Calculated properties

crystal	symmetry	theory	calculated VBM–CBM gap [eV]
BaYCl5	C2/c	DD-r²SCANH with spin-orbit coupling	6.8